Computed values

Na3CeF8 (Pm-3m); r2SCAN; plasma frequency 1.29 eV; rms Fermi velocity 1.14 ×10⁵ m/s; resistivity times mean free path 35.5 ×10⁻¹⁶ Ω m²; spin polarisation of current -100 %
Ba3Mn2TiO9 (P63/mmc); r2SCAN+U; elastic constant (C11) 279 GPa; elastic constant (C12) 88.7 GPa; elastic constant (C13) 73.4 GPa; elastic constant (C33) 318 GPa; elastic constant (C44) 80.7 GPa